hybrid DFT (HSE06) run on CaMg5Sc4 in P4/mmm, neutral Sc vacancy (next to 8 Mg and 6 Sc), 40-atom cell, from the pure elements (remark: doubtful: it includes the strain energy of another functional's geometry) finished: defect formation enthalpy ΔH_f = 1.56 eV
DFT (r2SCAN) run on orthorhombic YScInN3 in Pmmn, #59 finished: V/N = 12.9 A^3/atom
mTASK run on (110) cubic ScIrCoSn surface in F-43m, #216, 8.9 Å thick finished: net spin moment = 0.30 μ_B/atom
HISS run on (11-20) trigonal Zr4CN3 surface in P-3m1, #164, 8.0 Å thick finished: theoretical band-gap energy = 0.00 eV
HISS run on (010) orthorhombic Cs2AgVS4 surface in Fddd, #70, 7.0 Å thick finished: ionisation energy = 5.21 eV
PBEsol+D3 run on triclinic SrAg2SnS3Se in P1, #1, neutral V_Ag (site 1 of 2), 32-atom supercell finished: theoretical largest E_g near the Fermi energy = 0.369 eV, theoretical energy separation between the highest filled and lowest empty states = 0.000 eV
DFT (r2SCAN) run on tetragonal Mg4NbRh5 in P4/mmm, #123 finished: lattice parameter a = 3.142 angstrom, cell length c = 15.35 angstrom
MS0 run on YMnCo4 in F-43m, Fe substituting for Mn, 1 in 4 (remark: doubtful: it includes the strain energy of another functional's geometry) finished: energy of substitution = 0.21 eV
r²SCAN+SOC run on Y3AuAl3Si2 in P31m, neutral Si vacancy, 27-atom cell, from the pure elements (remark: doubtful: it includes the strain energy of another functional's geometry) finished: defect formation enthalpy ΔH_f = 1.92 eV
hybrid DFT (HSE06) run on Ga2PSb, thin film exposing the (010) face, film thickness ca. 7 Å, Miller–Bravais indices {11-20} in the hexagonal parent, In substitution at the outermost Ga positions finished: theoretical band-gap energy = 0.00 eV
DFT-PBEsol run on monoclinic Ru4Bi7Pb in Cm, #8 finished: DOS near E_F (about ±0.4 eV) = 0.588 states/eV per atom, Voigt–Reuss–Hill shear modulus = 47.95 GPa, Hill-averaged Young's modulus = 124.3 GPa, highest Gamma-point phonon wavenumber of the calculated cell = 209.9 cm^-1, Hill-averaged Poisson ratio = 0.297, polycrystalline longitudinal elastic wave velocity v_l = 3.691 km/s
DFT-PBEsol run on TiCo2Pt in P4/mmm, neutral Co-on-Pt antisite, 32-atom cell, from the pure elements (remark: doubtful: the cells may be in different spin or electronic states, so their differences needn't come from the stated change) finished: defect formation enthalpy ΔH_f = 1.35 eV
AM05 run on monoclinic IrPd3Ni4Si8 in Cm, #8, neutral C_i, 32-atom supercell finished: DOS near E_F (about ±0.4 eV) = 0.309 states/eV per atom
DFT (r2SCAN) run on (110) orthorhombic W2PtPd3 surface in Pmm2, #25, 9.0 Å thick finished: electron work function = 5.13 eV
DFT-PBEsol run on VInGa3 in R-3m finished: net spin moment = 0.12 μ_B/atom
HSE12 run on K4ZnSb2 in R-3m, (11-20) surface, 14.8 Å film finished: ionisation energy = 3.43 eV
vdW-DF run on tetragonal titanium(IV) sulfide in I4/m, #87 finished: theoretical largest E_g near the Fermi energy = 0.385 eV, theoretical energy separation between the highest filled and lowest empty states = 0.385 eV [observed: TiS2 (1T, P-3m1): band gap = 0.17 eV]
DFT-PBEsol run on orthorhombic Mn3Fe6Si2Ge in Immm, #71 finished: formation energy from the elements = -0.33 eV/atom
DFT-PBEsol run on orthorhombic La2PtNi3As4 in C222, #21 finished: DOS near E_F (about ±0.4 eV) = 0.490 states/eV per atom
hybrid DFT (HSE06) run on gadolinium monophosphide, thin film exposing the (001) face, ~8 Å thick, outermost Gd replaced by Zr finished: net spin moment = 1.18 μ_B/atom
DFT (r2SCAN) run on Mg3Zn3Ga2 in Cmcm, (010) surface, 10.2 Å film finished: average nearest-neighbor distance = 2.607 angstrom, slab thickness between the outermost nuclei = 8.026 angstrom, minimum distance between any two atoms = 2.416 angstrom
optB88-vdW run on RbAgSe3 in C2/c, Sb substituting for Se (4-fold site), 1 in 18 finished: total magnetic moment per cell = 1 μ_B, largest atomic spin magnetic moment = 0.242 μ_B
DFT-PBEsol run on (10-10) hexagonal Y3NiSn5 surface in P-62m, #189, 19.9 Å thick finished: DOS near E_F (about ±0.2 eV) = 0.561 states/eV per atom
rVV10 run on monoclinic W3ReSSe7 in Pm, #6 finished: formation energy from the elements = -0.39 eV/atom